Simulation summary

Task: estimate the Stillinger-Weber (force field) result for ordered CdS₀.₅Te₀.₅ in No. 160.
Answer: arithmetic mean of the Voigt and Reuss shear moduli 26.17 GPa, E_VRH 66.59 GPa, elastic modulus C11 81.96 GPa, elastic modulus C12 30.46 GPa, elastic modulus C13 29.95 GPa and elastic modulus C33 94.60 GPa